r2SCAN+rVV10 predicts that a C-for-B substitution (CB) in h-BN has a net atomic charge of C from Bader analysis, defect charge state +1 of 1.50 e, a net atomic charge of C from Bader analysis, defect charge state 0 of 1.26 e and a net atomic charge of C from Bader analysis, defect charge state -1 of 0.72 e. r2SCAN+rVV10 gives a C-for-Sb substitution (CSb) in alpha-Sb₂Te₃ a net atomic charge of C from Bader analysis, defect charge state +1 of -1.00 e, a net atomic charge of C from Bader analysis, defect charge state 0 of -1.02 e and a net atomic charge of C from Bader analysis, defect charge state -1 of -1.05 e. r2SCAN gives a C-for-Ge substitution (CGe) in quartz-type GeO₂ (remark: this charge state isn't settled) a net atomic charge of C from Bader analysis, defect charge state +3 of 2.43 e, a net atomic charge of C from Bader analysis, defect charge state +2 of 2.42 e and a net atomic charge of C from Bader analysis, defect charge state +1 of 2.45 e. r2SCAN+rVV10 predicts that C on In's site in zinc-blende InP in F-43m has a net atomic charge of C from Bader analysis, defect charge state +1 of -0.94 e, a net atomic charge of C from Bader analysis, defect charge state 0 of -1.51 e and a net atomic charge of C from Bader analysis, defect charge state -1 of -1.72 e. r2SCAN+rVV10 gives C on As's site in zinc-blende InAs in F-43m a net atomic charge of C from Bader analysis, defect charge state -1 of -1.35 e. r2SCAN predicts that interstitial C in HfZrO4 in Cmmm has a net atomic charge of C from Bader analysis, defect charge state +4 of 1.99 e, a net atomic charge of C from Bader analysis, defect charge state +2 of 1.20 e, a net atomic charge of C from Bader analysis, defect charge state 0 of 0.13 e and a net atomic charge of C from Bader analysis, defect charge state -2 of -0.98 e. r2SCAN gives a C interstitial defect (Cᵢ) in anosovite-type Ta₃N₅ a net atomic charge of C from Bader analysis, defect charge state +4 of 1.41 e, a net atomic charge of C from Bader analysis, defect charge state +2 of 0.68 e and a net atomic charge of C from Bader analysis, defect charge state -2 of -0.84 e. r2SCAN predicts that a C-for-Si substitution (CSi) in hexagonal MoSi₂ (remark: this charge state isn't settled; may be far off, from a poor partition) has a net atomic charge of C from Bader analysis, defect charge state 0 of -1.38 e, a net atomic charge of C from Bader analysis, defect charge state -2 of -2.26 e and a net atomic charge of C from Bader analysis, defect charge state -4 of -2.63 e. r2SCAN predicts that a C-for-Ti substitution (CTi) in anatase (TiO₂) (remark: this charge state isn't settled) has a net atomic charge of C from Bader analysis, defect charge state +4 of 2.37 e, a net atomic charge of C from Bader analysis, defect charge state +3 of 2.37 e and a net atomic charge of C from Bader analysis, defect charge state 0 of 2.37 e. r2SCAN gives a C-for-Be substitution (CBe) in bromellite (BeO) a net atomic charge of C from Bader analysis, defect charge state +2 of 1.99 e, a net atomic charge of C from Bader analysis, defect charge state 0 of 0.78 e, a net atomic charge of C from Bader analysis, defect charge state -2 of -0.33 e, a net atomic charge of C from Bader analysis, defect charge state -3 of -1.08 e and a net atomic charge of C from Bader analysis, defect charge state -4 of -1.83 e. r2SCAN+rVV10 predicts that C on Se's site in monoclinic As2Se3 in P21/c (on the 4e site with 2 As neighbours at a mean 2.41 Å) has a net atomic charge of C from Bader analysis, defect charge state 0 of -0.99 e and a net atomic charge of C from Bader analysis, defect charge state -2 of -1.30 e. r2SCAN predicts that a C interstitial defect (Cᵢ) in bixbyite Dy₂O₃ (remark: this charge state isn't settled) has a net atomic charge of C from Bader analysis, defect charge state +4 of 2.30 e, a net atomic charge of C from Bader analysis, defect charge state +2 of 1.09 e, a net atomic charge of C from Bader analysis, defect charge state +1 of 0.39 e, a net atomic charge of C from Bader analysis, defect charge state 0 of -0.15 e, a net atomic charge of C from Bader analysis, defect charge state -1 of -0.62 e and a net atomic charge of C from Bader analysis, defect charge state -2 of -1.13 e. r2SCAN predicts that a C-for-F substitution (CF) in rutile MgF₂ in P4₂/mnm (remark: this charge state isn't settled) has a net atomic charge of C from Bader analysis, defect charge state -2 of -2.22 e. r2SCAN gives a C-for-Hf substitution (CHf) in monoclinic HfO₂ in P2₁/c (remark: this charge state isn't settled) a net atomic charge of C from Bader analysis, defect charge state +3 of 2.36 e, a net atomic charge of C from Bader analysis, defect charge state 0 of 2.35 e, a net atomic charge of C from Bader analysis, defect charge state -2 of 1.21 e and a net atomic charge of C from Bader analysis, defect charge state -4 of 0.12 e. r2SCAN gives a C-for-Sc substitution (CSc) in bixbyite Sc₂O₃ (24d site, 6-fold O coordination, mean distance 2.12 Å) a net atomic charge of C from Bader analysis, defect charge state +1 of 2.33 e and a net atomic charge of C from Bader analysis, defect charge state -1 of 1.20 e. r2SCAN+rVV10 predicts that a C-for-Mo substitution (CMo) in 2H-MoSe₂ has a net atomic charge of C from Bader analysis, defect charge state +1 of -0.55 e, a net atomic charge of C from Bader analysis, defect charge state -1 of -0.54 e and a net atomic charge of C from Bader analysis, defect charge state -2 of -0.54 e. LAK gives C substituting for O in an orthorhombic Hf₀.₅Zr₀.₅O₂ capacitor with W(001) electrodes (in the interfacial atomic layer of the electrode at interface 1, 2 Hf and 1 W nearest neighbours, areal density 7.5×10¹³ cm⁻²) (remark: one site in one model; the defect moves or rebonds away from this site) a Q_Bader(C) of -1.94 e. r2SCAN gives a C interstitial defect (Cᵢ) in rutile SnO₂ a net atomic charge of C from Bader analysis, defect charge state +4 of 2.31 e and a net atomic charge of C from Bader analysis, defect charge state +2 of 1.24 e. r2SCAN+rVV10 gives a C interstitial defect (Cᵢ) in 2H-MoTe₂ a net atomic charge of C from Bader analysis, defect charge state +2 of -0.98 e, a net atomic charge of C from Bader analysis, defect charge state +1 of -0.94 e and a net atomic charge of C from Bader analysis, defect charge state 0 of -0.91 e. r2SCAN+rVV10 gives a C-for-W substitution (CW) in 2H-WSe₂ (remark: this charge state isn't settled) a net atomic charge of C from Bader analysis, defect charge state 0 of -0.78 e. HSE06 predicts that interstitial C in a stack of amorphous HfO2 between TiN(001) electrodes with 5.2 more O per nm² (in the electrode's outer plane at interface 1, 8.6×10¹³ per cm²) (remark: one site in one model; includes another atom's leaving its site) has a Q_Bader(C) of -0.50 e. r2SCAN gives a C-for-Si substitution (CSi) in zinc-blende GeSi a net atomic charge of C from Bader analysis, defect charge state 0 of -1.19 e. r2SCAN gives a C interstitial defect (Cᵢ) in α-AlF₃ in R-3c a net atomic charge of C from Bader analysis, defect charge state +2 of 1.23 e, a net atomic charge of C from Bader analysis, defect charge state +1 of 0.59 e, a net atomic charge of C from Bader analysis, defect charge state 0 of -0.14 e, a net atomic charge of C from Bader analysis, defect charge state -1 of -0.87 e and a net atomic charge of C from Bader analysis, defect charge state -2 of -1.67 e. r2SCAN+rVV10 gives a C interstitial defect (Cᵢ) in alpha-Bi₂Te₃ a net atomic charge of C from Bader analysis, defect charge state +4 of -0.91 e, a net atomic charge of C from Bader analysis, defect charge state +3 of -0.95 e, a net atomic charge of C from Bader analysis, defect charge state +2 of -0.72 e and a net atomic charge of C from Bader analysis, defect charge state -2 of -1.24 e.